First-principles data

Cl substituting for Al at the Σ5 (210)[001] symmetric tilt grain boundary in CsCl-type NiAl, 5.45 solute atoms per nm²; r²SCAN + Landauer transport (remark: this method missed its lab check on pure metals' clean boundaries; may not be converged); solute-induced increase in specific grain boundary resistance: 0.628 fΩ m²; RA product: 1.44 fΩ m²; ⟨R⟩, average electron reflection probability: 59.5 %; Landauer conductance per unit cross-sectional area: 0.4117 ×10¹⁵ S/m²
O at the Σ = 9 (114)[1-10] symmetric tilt grain boundary in fcc Cu, at interstitial sites, 0.92 atoms nm⁻² of solute; r²SCAN + Landauer transport (remark: this method missed its lab check on pure metals' clean boundaries; a lower structure may exist; may not be converged); solute-induced increase in specific grain boundary resistance: 0.102 fΩ m²; RA product: 0.220 fΩ m²; ⟨R⟩, average electron reflection probability: 20.0 %; Landauer conductance per unit cross-sectional area: 0.9065 ×10¹⁵ S/m²
S at the Σ13 (431)[-111] symmetric tilt grain boundary in bcc Mo, interstitial, 0.99 solute atoms per nm²; r²SCAN + Landauer transport (remark: this method missed its lab check on pure metals' clean boundaries; may not be converged); solute-induced increase in specific grain boundary resistance: 0.048 fΩ m²; RA product: 0.858 fΩ m²; ⟨R⟩, average electron reflection probability: 50.4 %; Landauer conductance per unit cross-sectional area: 0.5876 ×10¹⁵ S/m²
O_i at the asymmetric 77° GB (9 -5 -4 -3)/(-3 8 -5 -7), hcp Ru, site ranked 73 of 116 by stability with a machine-learned interatomic potential (1 = most stable), 1.09 solute atoms/nm²; r²SCAN + Landauer transport (remark: this method missed its lab check on pure metals' clean boundaries); solute-induced increase in specific grain boundary resistance: 0.065 fΩ m²; RA product: 0.769 fΩ m²; mean electron reflectivity seen from the (9 -5 -4 -3) grain: 53.3 %; mean electron reflectivity seen from the (-3 8 -5 -7) grain: 56.8 %; Landauer conductance per unit cross-sectional area: 0.7159 ×10¹⁵ S/m²
Σ11 (113) symmetric tilt grain boundary about the [1-10] axis in fluorite CoSi2, with Ta substituting for Co, 2.13 solute atoms/nm²; r²SCAN + Landauer transport (remark: this method missed its lab check on pure metals' clean boundaries; may not be converged); solute-induced increase in specific grain boundary resistance: 0.5 fΩ m²; RA product: 2.48 fΩ m²; ⟨R⟩, average electron reflection probability: 66.6 %; Landauer conductance per unit cross-sectional area: 0.2682 ×10¹⁵ S/m²
Co substituting for Al at the (211) twin boundary in θ-CuAl2, 2.71 solute atoms per nm²; LDA + Landauer transport (remark: the same calculation in r2SCAN missed its lab check on pure metals' clean boundaries; may include another fault beside the boundary; what a magnetic solute adds depends strongly on the functional; the functionals differ on the solute's moment; may not be converged; its magnetic state is unsure); solute-induced increase in specific grain boundary resistance: 0.438 fΩ m²; RA product: 1.29 fΩ m²; ⟨R⟩, average electron reflection probability: 56.3 %; Landauer conductance per unit cross-sectional area: 0.4373 ×10¹⁵ S/m²
Ru at the Σ11 (113) symmetric tilt boundary about [1-10] in fcc Rh, substitutional solute on the Rh site, 1.19 atoms nm⁻²; LAK + Landauer transport (remark: the same calculation in r2SCAN missed its lab check on pure metals' clean boundaries; the solute hardly binds there; the solute's site lies off the boundary plane; may not be converged); solute-induced increase in specific grain boundary resistance: 0.014 fΩ m²; RA product: 0.200 fΩ m²; ⟨R⟩, average electron reflection probability: 32.3 %; Landauer conductance per unit cross-sectional area: 1.612 ×10¹⁵ S/m²
aluminum substituted for nickel at the (110) twin boundary in MnP-structured NiSi, 2.94 solute atoms/nm²; LAK + Landauer transport (remark: the same calculation in r2SCAN missed its lab check on pure metals' clean boundaries; the solute changed the boundary's structure; may not be converged); solute-induced increase in specific grain boundary resistance: 0.13 fΩ m²; RA product: 1.31 fΩ m²; ⟨R⟩, average electron reflection probability: 44.0 %; Landauer conductance per unit cross-sectional area: 0.3355 ×10¹⁵ S/m²
interstitial B at the Σ9 (221)[1-10] symmetric tilt grain boundary in CsCl-type RuAl, 3.75 solute atoms per nm²; r²SCAN + Landauer transport (remark: this method missed its lab check on pure metals' clean boundaries; may not be converged); solute-induced increase in specific grain boundary resistance: 0.311 fΩ m²; RA product: 1.16 fΩ m²; ⟨R⟩, average electron reflection probability: 61.6 %; Landauer conductance per unit cross-sectional area: 0.5301 ×10¹⁵ S/m²